[optB88-vdW] YScInN3 [Imm2]: calculated E_gap = 1.20 eV